Compound & System & Theory & Remark & Binding energy referenced to interstitial fluorine 7.0 Å inside the germanium (positive when bound, Fermi level at the germanium valence band edge) [eV] & Energy released on capture of an interstitial F atom from 7.0 Å inside the Ge with the Fermi level midway between the VBM and CBM of Ge [eV] & Binding energy with respect to the fluorine interstitial 7.0 Å deep in the germanium (positive when bound) for a Fermi level at the germanium conduction band edge [eV] \\
\hline
Ge dangling bond (backed by three Ge) with added F near the interface of nitrided GeO2 on Ge(001) & in the germanium, 0.9 Å away from interface 1 & DFT-r2SCAN & one site in one model; the site was built around H, so may be tight; a lower structure may be missing; not checked against measurements & 1.52 & 1.26 & 1.00 \\